DFT results

α-NbPd₃, Ag_Pd defect (site 1 of 2), substitution level 1/27 by DFT (r2SCAN) → energy of substitution 1.0 eV
Ge₆SiSn [Cm], In_Ge defect (site 4 of 12), substitution level 1/36 by DFT (PBEsol) → energy of substitution 0.4 eV
Ca₂O₅W [C2], Cd_Ca defect, substitution level 1/8 by vdW-DF2 (remark: doubtful: it includes the strain energy of another functional's geometry) → energy of substitution 4.9 eV
Al₆SrZn₂ [P4/mmm], La_Sr defect, substitution level 1/4 by optB88-vdW (remark: doubtful: it includes the strain energy of another functional's geometry) → energy of substitution -0.3 eV
Fe₅Ni₄Pt₄ [P1̄], Mo_Fe defect (next to 4 Fe, 3 Ni and 5 Pt), substitution level 1/10 by PET-OMat-S (machine-learned potential) → energy of substitution 0.2 eV
AlMnNiRu [F4̄3m], Co_Ru defect, substitution level 1/8 by DFT (PBEsol) → energy of substitution -0.1 eV
CuMg₃Y₂ [R3̄m], Co_Cu defect, substitution level 1/4 by MACE-MPA-0 (machine-learned potential) → energy of substitution 0.7 eV
AuMg₃ [P6₃cm], In_Au defect, substitution level 1/6 by DFT (PBEsol) → energy of substitution 1.4 eV
inverse Heusler Fe2CoSi [F-43m], Rh substituting for Co, 1 in 8 by DFT (PBEsol) → energy of substitution 0.1 eV
IrO₂ [P4₂/mnm], Ru_Ir defect, substitution level 1/8 by optB88-vdW (remark: doubtful: it includes the strain energy of another functional's geometry) → energy of substitution -1.0 eV
Cu₁₃Pd₂ [P1̄], Ag_Pd defect, substitution level 1/4 by SevenNet-l3i5 (machine-learned potential) → energy of substitution 0.7 eV
O₉ScSr₃Ta₂ [P3̄m1], Ba_Sr defect (site 2 of 2), substitution level 1/6 by DFT (PBEsol) → energy of substitution -0.1 eV